## NbFeSb (space group P63mc)
WC results
remark: doubtful: it includes the strain energy of another functional's geometry
formation enthalpy: -0.2 eV/atom

## Ag$_3$Ni$_4$ (space group I4/mmm)
DFT-r2SCAN results
formation enthalpy: 0.2 eV/atom

## SnMn$_8$ (space group I4/mmm)
DFT-PBEsol results
formation enthalpy: 0.0 eV/atom

## Al$_2$MoTi$_3$ (space group P$\bar{3}$m1)
DFT (LDA) results
remark: doubtful: it includes the strain energy of another functional's geometry
formation enthalpy: -0.4 eV/atom

## CuSrSF (space group P4/nmm)
DFT-HSE06 results
formation enthalpy: -2.2 eV/atom

## Al$_5$GaB$_2$N$_8$ (space group P3m1)
DFT-PBEsol results
formation enthalpy: -1.1 eV/atom

## ZnNiCo$_2$Mg$_4$ (space group R$\bar{3}$m)
mBEEF results
remark: doubtful: it includes the strain energy of another functional's geometry
formation enthalpy: -0.1 eV/atom

## RbKZrCl6 (space group I-4)
DFT (LDA) results
remark: doubtful: it includes the strain energy of another functional's geometry
formation enthalpy: -2.1 eV/atom

## Hg$_3$NiTi$_8$ (space group P4/mmm)
DFT (LDA) results
remark: doubtful: it includes the strain energy of another functional's geometry
formation enthalpy: -0.3 eV/atom

## Ba2Ca2PBiS (space group I4mm)
SOGGA results
formation enthalpy: -1.2 eV/atom

## Al$_6$Nb (space group C2/m)
PET-OMAD-S (machine-learned potential) results
formation enthalpy: -0.1 eV/atom

## hexagonal Nb4AgAlC2 (space group P-6m2, hexagonal)
BLYP results
remark: doubtful: it includes the strain energy of another functional's geometry
formation enthalpy: -0.4 eV/atom

## RhAg2Cu3 (space group P3m1)
MS-PBEl results
remark: doubtful: it includes the strain energy of another functional's geometry
formation enthalpy: 0.2 eV/atom

## AlRhU (space group P$\bar{6}$2m)
DFT (LDA) results
remark: doubtful: it includes the strain energy of another functional's geometry
formation enthalpy: -0.4 eV/atom

## C$_7$H$_6$N$_4$Te (space group P$\bar{1}$)
rVV10 results
remark: doubtful: the cell isn't fully relaxed
formation enthalpy: 0.1 eV/atom

## Mo$_2$NbS$_3$Se$_3$ (space group Cm)
rev-vdW-DF2 results
remark: doubtful: it includes the strain energy of another functional's geometry
formation enthalpy: -0.9 eV/atom